| Formula | Space group | Method | Remark | Mixing energy relative to CaNi₄O₈ and CaNi₄S₈ in the R3̄m structure [meV/atom] |
|---|---|---|---|---|
| monoclinic CaNi₄S₄O₄ | C2/m, no. 12 | DFT-LDA | doubtful: it includes the strain energy of another functional's geometry | 29.09 |
| CaNi4S6O2 | R-3m | HSE03 | doubtful: the cell and its end members may not have kept one structure | 115.6 |